{"compound": "non-crystalline Ga2O3", "system": "Ga atom (bonded to 4 O; 2.84 Å from the defect) at an O vacancy holding two H (charge +2; as one H on metal and a hydroxyl; the missing O was bonded to 4 Ga; nearest metals Ga at 1.8 Å, Ga at 2.1 Å, Ga at 2.2 Å, Ga at 2.4 Å and Ga at 3.3 Å)", "method": "r2SCAN", "remark": "such values missed their lab check; a learned potential made the glass", "C_Q (e²qQ/h) of ⁷¹Ga [MHz]": -18.3, "asymmetry parameter η of the electric field gradient tensor": 0.65}
{"compound": "amorphous mixed oxide of indium, gallium and zinc in the atomic proportions 2:2:1", "system": "Ga atom (bonded to 4 O; 3.69 Å from the defect) at interstitial H (charge -1; as H on metal; nearest metals Zn at 1.8 Å, In at 1.8 Å, Ga at 2.5 Å, Ga at 3.1 Å and In at 3.2 Å)", "method": "LAK on r2SCAN geometries", "remark": "such values missed their lab check; a learned potential made the glass; usually not the lowest form at this charge", "C_Q (e²qQ/h) of ⁷¹Ga [MHz]": -7.5}
{"compound": "InGaZnO4 (amorphous, low density, 5.24 g/cm³)", "system": "Ga atom (bonded to 4 O; 3.41 Å from the defect) at interstitial H (charge -1; as a hydroxyl; nearest metals Zn at 2.5 Å, In at 2.7 Å, In at 2.7 Å, Zn at 3.1 Å and In at 3.3 Å)", "method": "HSE06 on r2SCAN geometries", "remark": "such values missed their lab check; a learned potential made the glass; it may ionize in a larger cell; metals trap two of the electrons, and in HSE06 such forms are almost never as stable as charge +1; includes a lasting rearrangement of the glass", "C_Q (e²qQ/h) of ⁷¹Ga [MHz]": -17.1}
{"compound": "amorphous In-Ga oxide (In:Ga = 1:1)", "system": "Ga atom (bonded to 4 O; 2.99 Å from the defect) at an O vacancy holding one H (charge +1; as H on metal; the missing O was bonded to 1 In and 2 Ga; nearest metals Ga at 1.8 Å, In at 2.0 Å, Ga at 2.7 Å, Ga at 3.0 Å and In at 3.2 Å)", "method": "HSE06 on r2SCAN geometries", "remark": "such values missed their lab check; a learned potential made the glass", "C_Q (e²qQ/h) of ⁷¹Ga [MHz]": 9.9}
{"compound": "amorphous In-Ga mixed oxide with a molar In-to-Ga ratio of 1:2", "system": "Ga atom (bonded to 6 O at 1.89 to 2.07 Å), sample 2, generated by quenching, no defect introduced", "method": "LAK on r2SCAN geometries", "remark": "such values missed their lab check; a learned potential made the glass", "C_Q (e²qQ/h) of ⁷¹Ga [MHz]": -16.2}
{"compound": "amorphous In-Ga-Zn oxide (In:Ga:Zn = 2:1:1)", "system": "Ga atom (bonded to 4 O; 3.61 Å from the defect) at interstitial H (charge +1; as a hydroxyl; nearest metals Ga at 2.4 Å, In at 2.7 Å, In at 2.8 Å, Ga at 2.9 Å and Zn at 3.0 Å)", "method": "HSE06 on r2SCAN geometries", "remark": "such values missed their lab check; a learned potential made the glass", "C_Q (e²qQ/h) of ⁷¹Ga [MHz]": -19.6}
{"compound": "amorphous mixed oxide of indium, gallium and zinc in the atomic proportions 2:3:1", "system": "Ga atom (neighbours O at 1.81, 1.82, 1.86 and 2.00 Å; nearest metal Ga at 3.14 Å; 2.42 Å from the defect) at interstitial H (charge +1; as a hydroxyl; nearest metals Ga at 2.4 Å, Zn at 2.8 Å, In at 2.8 Å, In at 3.4 Å and In at 3.5 Å)", "method": "HSE06 on r2SCAN geometries", "remark": "such values missed their lab check; a learned potential made the glass", "C_Q (e²qQ/h) of ⁷¹Ga [MHz]": 26.2, "asymmetry parameter η of the electric field gradient tensor": 0.15}
{"compound": "amorphous In-Ga oxide (In:Ga = 1:5)", "system": "Ga atom (bonded to 4 O; 3.35 Å from the defect) at interstitial H (charge -1; as H on metal; nearest metals Ga at 1.5 Å, Ga at 2.8 Å, Ga at 3.1 Å, Ga at 3.3 Å and In at 3.4 Å)", "method": "r2SCAN", "remark": "such values missed their lab check; a learned potential made the glass; usually not the lowest form at this charge", "C_Q (e²qQ/h) of ⁷¹Ga [MHz]": -18.2, "asymmetry parameter η of the electric field gradient tensor": 0.59}
{"compound": "amorphous mixed oxide of indium, gallium and zinc in the atomic proportions 1:2:1", "system": "Ga atom (bonded to 4 O at 1.83 to 1.89 Å) (the higher in coupling of 2 such), sample 2, generated by quenching, no defect introduced", "method": "r2SCAN with semicore states", "remark": "such values missed their lab check; a learned potential made the glass", "C_Q (e²qQ/h) of ⁷¹Ga [MHz]": 20.8}
{"compound": "amorphous mixed oxide of indium, gallium and zinc in the atomic proportions 1:3:2", "system": "Ga atom (bonded to 4 O at 1.84 to 1.87 Å), sample 3, generated by quenching, no defect introduced", "method": "HSE06 on r2SCAN geometries", "remark": "such values missed their lab check; a learned potential made the glass; the sign means little, as η is near 1", "C_Q (e²qQ/h) of ⁷¹Ga [MHz]": -8.1}
{"compound": "amorphous mixed oxide of indium, gallium and zinc in the atomic proportions 2:1:2", "system": "Ga atom (bonded to 4 O at 1.81 to 1.89 Å), sample 4, generated by quenching, no defect introduced", "method": "LAK on r2SCAN geometries", "remark": "such values missed their lab check; a learned potential made the glass", "C_Q (e²qQ/h) of ⁷¹Ga [MHz]": -7.9}
{"compound": "amorphous mixed oxide of indium, gallium and zinc in the atomic proportions 1:1:4", "system": "Ga atom (bonded to 4 O; to 5 O without the defect; 3.43 Å from the defect) at an O vacancy holding one H (charge -1; as H on metal; the missing O was bonded to 1 Ga and 3 Zn; nearest metals Ga at 1.7 Å, Zn at 2.0 Å, Zn at 2.5 Å, Zn at 2.6 Å and Zn at 3.3 Å)", "method": "HSE06 on r2SCAN geometries", "remark": "such values missed their lab check; a learned potential made the glass; it may ionize in a larger cell; metals trap two of the electrons, and in HSE06 such forms are almost never as stable as charge +1; includes a lasting rearrangement of the glass", "C_Q (e²qQ/h) of ⁷¹Ga [MHz]": -22.2}